First-principles data

C16H6Cl2N4 in P21/c by r²SCAN+rVV10 → Cl-site V_zz 35.4 ×10²¹ V/m², (V_xx − V_yy)/V_zz at the Cl site 0.18, Cl NQCC (absolute value) 69.9 MHz, max. NQR freq. (Cl) 35.1 MHz
Y2Cr4Al3C3 in C2/c by r²SCAN → Y-site V_zz -2.57 ×10²¹ V/m², (V_xx − V_yy)/V_zz at the Y site 0.66
C15H11F2NO in P-1 by r²SCAN+rVV10 → O-site V_zz -17.2 ×10²¹ V/m², (V_xx − V_yy)/V_zz at the O site 0.09, O NQCC (absolute value) 10.6 MHz, max. NQR freq. (O) 3.18 MHz, N-site V_zz -8.55 ×10²¹ V/m², (V_xx − V_yy)/V_zz at the N site 0.27
SnRh2Sc in P4/mmm by r²SCAN → Sn-site V_zz 7.00 ×10²¹ V/m², (V_xx − V_yy)/V_zz at the Sn site 0.00
Cd2Ba5Sb5F in Cmcm by r²SCAN+rVV10 → Cd-site V_zz 3.86 ×10²¹ V/m², (V_xx − V_yy)/V_zz at the Cd site 0.91, F-site V_zz 1.22 ×10²¹ V/m², (V_xx − V_yy)/V_zz at the F site 0.11
SnCuYSe3 in P21/m by r²SCAN → Y-site V_zz -1.28 ×10²¹ V/m², (V_xx − V_yy)/V_zz at the Y site 0.25, Cu-site V_zz 1.56 ×10²¹ V/m², (V_xx − V_yy)/V_zz at the Cu site 0.01, Cu NQCC (absolute value) 8.30 MHz, max. NQR freq. (Cu) 4.15 MHz
Cr2MgSe4 in Fd-3m by r²SCAN → Mg-site V_zz 0.00 ×10²¹ V/m², Cr-site V_zz -0.95 ×10²¹ V/m², (V_xx − V_yy)/V_zz at the Cr site 0.00, Cr NQCC (absolute value) 3.44 MHz, max. NQR freq. (Cr) 1.72 MHz, Se-site V_zz -0.89 ×10²¹ V/m²
Rh4Mg4La3 in Immm by r²SCAN → Mg-site V_zz -0.63 ×10²¹ V/m², (V_xx − V_yy)/V_zz at the Mg site 0.33, Mg NQCC (absolute value) 3.04 MHz, max. NQR freq. (Mg) 0.892 MHz
GeF2 in Pnma by r²SCAN+rVV10 → Ge-site V_zz -19.4 ×10²¹ V/m², (V_xx − V_yy)/V_zz at the Ge site 0.31, Ge NQCC (absolute value) 91.8 MHz, max. NQR freq. (Ge) 15.2 MHz
RuMgB2 in Pnma by r²SCAN → Mg-site V_zz 0.49 ×10²¹ V/m², (V_xx − V_yy)/V_zz at the Mg site 0.53, Mg NQCC (absolute value) 2.36 MHz, max. NQR freq. (Mg) 0.676 MHz, Ru-site V_zz 6.34 ×10²¹ V/m², (V_xx − V_yy)/V_zz at the Ru site 0.18
ErW(CN)8·4H2O in P4/nmm by r²SCAN+rVV10 → W-site V_zz 0.75 ×10²¹ V/m², (V_xx − V_yy)/V_zz at the W site 0.00, O-site V_zz -13.9 ×10²¹ V/m², (V_xx − V_yy)/V_zz at the O site 0.70, O NQCC (absolute value) 8.59 MHz, max. NQR freq. (O) 2.39 MHz
CdPb3Se4 in R-3m by r²SCAN+rVV10 → Cd-site V_zz 2.05 ×10²¹ V/m², (V_xx − V_yy)/V_zz at the Cd site 0.00
Bi2AlTe2BrCl4 in C2/c by r²SCAN+rVV10 → Al-site V_zz 0.76 ×10²¹ V/m², (V_xx − V_yy)/V_zz at the Al site 0.73, Al NQCC (absolute value) 2.70 MHz, max. NQR freq. (Al) 0.745 MHz
CrPdF6 in R-3 by r²SCAN+U → Cr-site V_zz -4.57 ×10²¹ V/m², (V_xx − V_yy)/V_zz at the Cr site 0.34, Cr NQCC (absolute value) 16.6 MHz, max. NQR freq. (Cr) 8.45 MHz, F-site V_zz 18.1 ×10²¹ V/m², (V_xx − V_yy)/V_zz at the F site 0.41
In2ZnPbO6 in R3 by r²SCAN → Pb-site V_zz 12.1 ×10²¹ V/m², (V_xx − V_yy)/V_zz at the Pb site 0.00, Zn-site V_zz 3.25 ×10²¹ V/m², (V_xx − V_yy)/V_zz at the Zn site 0.00, Zn NQCC (absolute value) 9.59 MHz, max. NQR freq. (Zn) 2.88 MHz
Rh8La2As in Amm2 by r²SCAN → La-site V_zz 3.91 ×10²¹ V/m², (V_xx − V_yy)/V_zz at the La site 0.51, La NQCC (absolute value) 19.5 MHz, max. NQR freq. (La) 4.06 MHz, As-site V_zz -4.27 ×10²¹ V/m², (V_xx − V_yy)/V_zz at the As site 0.10
YMgSi3 in Cmcm by r²SCAN → Mg-site V_zz -0.21 ×10²¹ V/m², (V_xx − V_yy)/V_zz at the Mg site 0.62, Mg NQCC (absolute value) 1.03 MHz, max. NQR freq. (Mg) 0.289 MHz, Y-site V_zz 4.79 ×10²¹ V/m², (V_xx − V_yy)/V_zz at the Y site 0.45
ZrSnB2O6 in R-3 by r²SCAN → B-site V_zz 2.70 ×10²¹ V/m², (V_xx − V_yy)/V_zz at the B site 0.00, B NQCC (absolute value) 2.65 MHz, max. NQR freq. (B) 1.33 MHz, O-site V_zz -5.25 ×10²¹ V/m², (V_xx − V_yy)/V_zz at the O site 0.90
Ca3Ni4Cu2 in C2/m by r²SCAN → Cu-site V_zz 3.87 ×10²¹ V/m², (V_xx − V_yy)/V_zz at the Cu site 0.59, Cu NQCC (absolute value) 20.6 MHz, max. NQR freq. (Cu) 10.9 MHz
Zr4C2AsS in P-6m2 by r²SCAN → C-site V_zz 0.29 ×10²¹ V/m², (V_xx − V_yy)/V_zz at the C site 0.00, As-site V_zz -3.44 ×10²¹ V/m², (V_xx − V_yy)/V_zz at the As site 0.00, As NQCC (absolute value) 25.9 MHz, max. NQR freq. (As) 12.9 MHz
PbZn2As2 in P-3m1 by r²SCAN → As-site V_zz 1.24 ×10²¹ V/m², (V_xx − V_yy)/V_zz at the As site 0.00, As NQCC (absolute value) 9.32 MHz, max. NQR freq. (As) 4.66 MHz
Ga4Ru5Ta in P4/mmm by r²SCAN → Ta-site V_zz 12.4 ×10²¹ V/m², (V_xx − V_yy)/V_zz at the Ta site 0.00, Ta NQCC (absolute value) 950 MHz, max. NQR freq. (Ta) 204 MHz
Ga3AuCa in Cmcm by r²SCAN → Ca-site V_zz 1.93 ×10²¹ V/m², (V_xx − V_yy)/V_zz at the Ca site 0.01, Ca NQCC (absolute value) 1.90 MHz, max. NQR freq. (Ca) 0.407 MHz
V5MgO10 in P1 by r²SCAN+U → Mg-site V_zz 2.11 ×10²¹ V/m², (V_xx − V_yy)/V_zz at the Mg site 0.79, Mg NQCC (absolute value) 10.2 MHz, max. NQR freq. (Mg) 2.78 MHz
Ba2Mg2As2O in C2/m by r²SCAN → O-site V_zz 0.26 ×10²¹ V/m², (V_xx − V_yy)/V_zz at the O site 0.73, O NQCC (absolute value) 0.161 MHz, max. NQR freq. (O) 0.045 MHz
RaTcF6 in R-3m by r²SCAN → Ra-site V_zz 25.6 ×10²¹ V/m², (V_xx − V_yy)/V_zz at the Ra site 0.00, Tc-site V_zz -3.28 ×10²¹ V/m², (V_xx − V_yy)/V_zz at the Tc site 0.00, Tc NQCC (absolute value) 10.2 MHz, max. NQR freq. (Tc) 1.71 MHz
Cr2Ba2RbCl11 in I4/mmm by r²SCAN+U+rVV10 → Rb-site V_zz -1.06 ×10²¹ V/m², (V_xx − V_yy)/V_zz at the Rb site 0.00, Rb NQCC (absolute value) 3.43 MHz, max. NQR freq. (Rb) 1.72 MHz, Ba-site V_zz -2.93 ×10²¹ V/m², (V_xx − V_yy)/V_zz at the Ba site 0.00
TiTa4S10 in R3m by r²SCAN+rVV10 → Ti-site V_zz -5.36 ×10²¹ V/m², (V_xx − V_yy)/V_zz at the Ti site 0.00, Ti NQCC (absolute value) 32.0 MHz, max. NQR freq. (Ti) 6.85 MHz
InNa2Cs3I6 in C2/m by r²SCAN+rVV10 → Na-site V_zz 0.20 ×10²¹ V/m², (V_xx − V_yy)/V_zz at the Na site 0.62, Na NQCC (absolute value) 0.515 MHz, max. NQR freq. (Na) 0.274 MHz, In-site V_zz 1.71 ×10²¹ V/m², (V_xx − V_yy)/V_zz at the In site 0.29
BiInZr in I4/mmm by r²SCAN+rVV10 → Zr-site V_zz 4.62 ×10²¹ V/m², (V_xx − V_yy)/V_zz at the Zr site 0.91, Zr NQCC (absolute value) 19.7 MHz, max. NQR freq. (Zr) 5.28 MHz, In-site V_zz -3.51 ×10²¹ V/m², (V_xx − V_yy)/V_zz at the In site 0.00
V2AgLiO4F4 in P2/c by r²SCAN → V-site V_zz -2.40 ×10²¹ V/m², (V_xx − V_yy)/V_zz at the V site 0.71, V NQCC (absolute value) 3.02 MHz, max. NQR freq. (V) 0.612 MHz
CdRbSbBr6 in P312 by r²SCAN+rVV10 → Sb-site V_zz -0.30 ×10²¹ V/m², (V_xx − V_yy)/V_zz at the Sb site 0.00, Sb NQCC (absolute value) 3.93 MHz, max. NQR freq. (Sb) 1.18 MHz, Br-site V_zz -20.0 ×10²¹ V/m², (V_xx − V_yy)/V_zz at the Br site 0.85